compound & space group & theory & volume [Å³ per atom] \\
\hline
BaCaSrFeO$_6$ & I$\bar{4}$ & PBEsol & 13.7 \\
AgCu & P4/nmm & PBEsol & 14.0 \\
La$_2$AgSi & P2$_1$/m & r2SCAN & 27.8 \\
Au$_2$CuSn$_3$ & P6$_3$22 & PBEsol & 21.2 \\